Computed values

RuAsSe (#4), antimony on the selenium site, 2a (0.35, 0.88, 0.88), allowed μi giving the lowest defect ΔHf
functional: r²SCAN with HSE06 band edges
remark: further charges may be stable
formation energy in the 0 charge state with the Fermi level at the valence band maximum: 1.32 eV
formation energy in the -1 charge state with the Fermi level at the valence band maximum: 1.34 eV

Pd-Al compound Pd₈Al₂₁ (#88), (100) facet, PdAl₃ termination above 2 Al
functional: r²SCAN
WF: 4.35 eV

W₀.₇₅Rh₀.₂₅O₂ (#136), configurationally random alloy
functional: r²SCAN+U
V/N: 11.3 Å³/atom

MoTeO₆ (#148), terbium on the molybdenum site
functional: HSE
remark: 4f levels left out
transition level ε(+1/+3) measured from the VBM: 1.64 eV
transition level ε(+1/+3) measured down from the CBM: 1.23 eV

antimony telluride (#164)
functional: HSE
computed electronic band gap of a single layer: 1.08 eV

β-gallium oxide, diffusion of interstitial zirconium, +4 charge state
functional: r²SCAN
remark: In r2SCAN a form with the displaced host atom further from the guest, or the host further rearranged, lies up to 0.2 eV below the lowest compact form
migration barrier along [0 1 0]: 1.42 eV
two-dimensional migration barrier ΔEm in the (1 0 0) plane (upper limit): 2.01 eV
upper-bound migration barrier for 3D percolation: 2.35 eV

SbAsTe₃ (#12), (100) facet, Te termination above AsTe, from the bulk band edges
functional: r²SCAN+rVV10
EA: 4.47 eV

Li8SiO6 (P63cm), (21-30) surface, ending in LiO (out of Li2O) over LiO (out of Li2O), Li (out of Li2O), Li3O3, Li (out of Li2O) and Li, from the bulk band edges
functional: HSE
EA: -0.46 eV

MgSO4 (Pnma), N on O's site, site 4c at 0.35 0.25 0.46
functional: r²SCAN with HSE06 band edges
unpaired electron number in the q = +1 state: 2
unpaired electron number in the q = 0 state: 1
unpaired electron number in the q = -1 state: 0.00

HoCuS2 (Pnma), (100) surface, ending in S over Ho
functional: r²SCAN
remark: 4f levels left out
azimuthally averaged tensile surface stress: 0.3 N/m

YbOs2Si2 (I4/mmm), (001) surface, ending in half a plane of Yb over Si
functional: r²SCAN
WF: 2.53 eV

monoclinic zirconia, complex formed by carbon on the oxygen site and a fluorine interstitial defect
functional: HSE
remark: C_O–F_i(-1) can rearrange into a lower defect; the host may rearrange around C_O–F_i(-1); C_O–F_i can rearrange into a lower defect
transition level ε(−3/−1) measured from the VBM: 3.76 eV
transition level ε(−3/−1) measured down from the CBM: 1.45 eV

cubic Sc2O3 (Ia-3), interstitial Zn
functional: HSE
remark: further charges may be stable
transition level ε(0/+2) measured from the VBM: 4.57 eV
transition level ε(0/+2) measured down from the CBM: 1.15 eV
transition level ε(−2/0) measured from the VBM: 5.36 eV
transition level ε(−2/0) measured down from the CBM: 0.35 eV

NdCrOSe₂ (#12), (100) facet, Se termination above O
functional: r²SCAN
WF: 5.37 eV

MgW₀.₆₅Mo₀.₃₅O₄ (#13), configurationally random alloy
functional: HSE
Ec(k ≈ (0, 0.34, 0)) − E_VBM: 4.35 eV
Ec(k ≈ (0.26, 0.36, −0.25)) − E_VBM: 4.55 eV
Ec(k ≈ (0.4, 0.29, 0.11)) − E_VBM: 4.56 eV
Eg to the CB edge at Γ: 4.56 eV
Ec(k ≈ (0.5, 0.44, 0)) − E_VBM: 4.59 eV

Sb₃O₄F (#14)
functional: r²SCAN
formation energy per atom: -1.60 eV per atom

calcium niobium oxide (Ca₄Nb₂O₉) (#14), oxygen vacancy, Wyckoff site 4e at 0.15, 0.67, 0.6, growth conditions giving the lowest defect formation energy
functional: r²SCAN with HSE06 band edges
remark: further charges may be stable; By its imaginary polar vibration the perfect crystal would distort at 0 K, and these numbers are for the undistorted form
formation energy in the +2 charge state with the Fermi level at the valence band maximum: -6.14 eV
formation energy in the +1 charge state with the Fermi level at the valence band maximum: -2.35 eV

bixbyite In2O3 (Ia-3), Zn on In's site next to interstitial H
functional: HSE
spin magnetic moment in the +1 charge state: 1 Bohr magnetons
spin magnetic moment in the 0 charge state: 0 Bohr magnetons

baddeleyite-type titanium dioxide (#14), gallium on the titanium site
functional: r²SCAN with HSE06 band edges
0–0 transition energy for electron capture starting from charge state 0: 3.40 eV
structural relaxation energy after a defect of charge 0 captures an electron: 0.74 eV
mean phonon energy of the q → q − 1 electron-capture transition with q = 0: 60 meV
S (Huang–Rhys, lower bound) for e⁻ capture at q = 0: 12.5
classical barrier height Eb for radiationless electron capture at defect charge 0: 2.37 eV
free-to-bound emission peak (radiative electron capture, initial q = 0): 2.65 eV

ekanite (Ca₂ThSi₈O₂₀), lithium on the calcium site, under the most favorable growth conditions for the defect
functional: r²SCAN with HSE06 band edges
remark: further charges may be stable
formation energy in the 0 charge state with the Fermi level at the valence band maximum: 1.74 eV
formation energy in the -1 charge state with the Fermi level at the valence band maximum: 3.82 eV

diamond cubic Si (Fd-3m), P on Si's site next to interstitial C
functional: HSE
complex binding energy ((P_Si-Cᵢ)⁺¹ formed from P_Si⁺¹ + Cᵢ⁰, > 0 is attractive): 0.29 eV
complex binding energy ((P_Si-Cᵢ)⁰ formed from P_Si⁺¹ + Cᵢ⁻¹, > 0 is attractive): 1.04 eV
complex binding energy ((P_Si-Cᵢ)⁻¹ formed from P_Si⁺¹ + Cᵢ⁻¹ + e⁻, > 0 is attractive): 1.47 eV

cobalt nickel silicide (CoNi₃Si₄) (#6), (100) facet, a half-occupied layer of Si termination above 2 Ni and, on the other side, a half-occupied layer of Si termination above Si and CoNi
functional: r²SCAN
surface energy averaged over both terminations: 2.50 J/m2
mean direction-averaged surface stress (tensile positive): 2.3 N/m

Yb-Ni compound YbNi (#62), (210) facet, Ni termination above Yb
functional: r²SCAN
WF: 3.31 eV

rutile germanium dioxide (#136), complex formed by arsenic on the germanium site and the germanium vacancy
functional: PBE0
remark: As_Ge–v_Ge can rearrange into a lower defect; v_Ge(-4) may not be converged; v_Ge can rearrange into a lower defect
complex binding energy ((As_Ge-V_Ge)⁻³ formed from As_Ge⁺¹ + V_Ge⁻⁴, > 0 is attractive): 1.88 eV

ruthenium dioxide (#136), dilute lanthanum on the ruthenium site
functional: r²SCAN
solution energy referenced to the solute chemical potential at saturation: 2.31 eV
solute relaxation volume: 17.1 Å³ per solute atom

C₁₀H₁₂CdN₄O₄ (#2), (101) facet, OH (out of C₂O₂N₂H₄) termination above C (out of CH), C and H, from the bulk band edges
functional: r²SCAN+rVV10
E_vac − E_VBM: 6.46 eV

barium digermanide (#62), (101) facet, Ge termination above BaGe₃, from the bulk band edges
functional: r²SCAN
EA: 2.99 eV

Bi6IrO12 (R-3), (10-11) surface, ending in half a plane of BiO over half a plane of O, half a plane of O, half a plane of BiO and BiO, from the bulk band edges
functional: r²SCAN
EA: 4.48 eV

BaCa(BO3)F (Cm), (010) surface, ending in O over CaF
functional: r²SCAN
computed forbidden gap width at the crystal surface: 4.02 eV

wurtzite beryllium oxide (#186), fluorine on the oxygen site
functional: r²SCAN
transition level ε(−1/+1) measured from the VBM: 7.08 eV

cadmium selenide (#186), hydrogen interstitial defect
functional: r²SCAN+rVV10 with HSE06 band edges
remark: further charges may be stable
transition level ε(−1/+1) measured from the VBM: 1.53 eV
transition level ε(−1/+1) measured down from the CBM: 0.02 eV

C16H12CoN6S2 (C2/c), (201) surface, ending in H over S (out of C2HNS), H (out of C2HNS), C (out of CH), C2H, H (out of CHN), half a plane of H2N2, CN (out of CHN), C, H (out of CH), C, H, C2NS (out of C2HNS), Co, C2HN (out of C2HNS) and C
functional: r²SCAN+rVV10
occupied surface-state level above the bulk VBM: 0.32 eV
azimuthally averaged tensile surface stress: 0.1 N/m